r2SCAN + SOC predicts that monoclinic HfZr2Ni3PdAs4 (#6) (remark: The undoped crystal's own electrons and holes change the coefficient by 10 μV/K or more up to 10²¹ per cm³ at 300 K, up to 10²¹ at 600 K and up to 10²¹ at 900 K, and the second set's often at heavier doping and lower temperature too. Those values, of which some even have their sign reversed, hang on the overlap, and on giving electrons and holes the same relaxation time. r2SCAN can close a real gap. HSE06 gives these bands no gap) has an undoped Seebeck coefficient at 300 K of -1 uV/K, an undoped Seebeck coefficient at 600 K of -9 uV/K and an undoped Seebeck coefficient at 900 K of -16 uV/K.
r2SCAN + SOC gives monoclinic Cu2MgSiTeSe3 (#8) (remark: The undoped crystal's own electrons and holes change the coefficient by 10 μV/K or more up to 10¹⁸ per cm³ at 900 K, and the second set's often at heavier doping and lower temperature too. Those values hang on the gap, and on giving electrons and holes the same relaxation time. r2SCAN usually makes a gap too narrow. HSE06 gives these bands a gap of 1.70 eV) an undoped Seebeck coefficient at 600 K of -594 uV/K and an undoped Seebeck coefficient at 900 K of -389 uV/K.
r2SCAN + SOC gives hexagonal PrAgSn (#186) (remark: The undoped crystal's own electrons and holes change the coefficient by 10 μV/K or more up to 10²⁰ per cm³ at 300 K, up to 10²⁰ at 600 K and up to 10²⁰ at 900 K, and the second set's often at heavier doping and lower temperature too. Those values, of which some even have their sign reversed, hang on the overlap, and on giving electrons and holes the same relaxation time. r2SCAN can close a real gap. In the DFT code and without spin-orbit coupling, HSE06 gives these bands no gap) an undoped Seebeck coefficient at 300 K of -21 uV/K, an undoped Seebeck coefficient at 600 K of -30 uV/K and an undoped Seebeck coefficient at 900 K of -31 uV/K.
HSE06 + SOC predicts that BaGe7P12 (R-3) has an undoped Seebeck coefficient at 900 K of 133 uV/K.